Computed values

Crystal  Space group  Case  Theory  Remark  Result
Mo6B3C  Amm2, orthorhombic  (001) plane strained biaxially by -1%  SevenNet-0 (machine-learned potential)  without LO-TO splitting  top zone-centre optical mode 663 cm⁻¹
CaMgRb2I6  Pm  -  r²SCAN+rVV10  -  atomic volume 41.0 Å³/atom
Y3PdAg2  P4/mmm, tetragonal  -  PBEsol  -  atomic volume 22.2 Å³/atom
Cs2AuGaH6  Cm, monoclinic  -  HSE06  doubtful: it relaxed to a cell whose proportions differ from the given one's by over 8%  atomic volume 21.7 Å³/atom
Ba6GeO8  Fm-3m, cubic  -  PBEsol  -  birefringence (ne − no) 0.000
Ga5N3As2  R3m, rhombohedral  -  LDA  doubtful: it includes the strain energy of another functional's geometry  E_form -0.28 eV/atom
Ti2MoGa2  C2/m  -  PBEsol  -  E_form -0.34 eV/atom
GaBr2I  P-1, triclinic  -  rVV10  -  E_form -0.98 eV/atom